Computed values

1. SnMgAc2O6 (No. 14): r2SCAN ⟨V_Bader⟩(Mg) 4.5 Å³, ⟨V_Bader⟩(Ac) 20.6 Å³, ⟨V_Bader⟩(Sn) 9.4 Å³, ⟨V_Bader⟩(O) 13.3 Å³
2. BaPd(NO2)4·H2O (No. 14): r2SCAN H 1s electron count per atom (filled states) 0.3, band center ε_1s − E_VBM of occupied H states -7.63 eV, O 2p electron count per atom (filled states) 4.5, band center ε_2p − E_VBM of occupied O states -4.19 eV
3. Ti2Fe4BaO11 (No. 15): r2SCAN+U E_f -2.42 eV/atom
4. ZrLa3Na3Te8 (No. 166): r2SCAN+rVV10 shortest Zr–Te bond length 2.96 Å, shortest La–Te bond length 3.20 Å, shortest Na–Te bond length 3.21 Å
5. Be2YCsBr8 (No. 148): r2SCAN+rVV10 electron density-of-states effective mass 8.3 m0, electron effective density of states (Nc) at 300 K 6e+20 cm⁻³, energy difference between the first and second conduction bands 0.01 eV, hole eff. mass 6.2 m0, hole DOS effective mass 9.9 m0, Nv at 300 K 7.8e+20 cm⁻³
6. CrSrF4 (No. 15): r2SCAN+U shifted to the HSE06 gap refractive index at 589 nm approximately along c* 1.50, RI at 589 nm (along b) 1.50, real part of the refractive index at 589 nm with the electric field 6° off the a axis 1.51
7. La2Pd2In (Cmmm): r2SCAN ⟨V_Bader⟩(La) 23.1 Å³, ⟨V_Bader⟩(Pd) 24.1 Å³, ⟨V_Bader⟩(In) 32.7 Å³
8. K2Np3O14Te2 (No. 2): r2SCAN shifted to the HSE06 gap refractive index in the long-wavelength limit 1.90, high-frequency dielectric constant 3.63, n at 589 nm 1.95, birefringence in the long-wavelength limit 0.114, optical birefringence at 589 nm 0.130, νd 26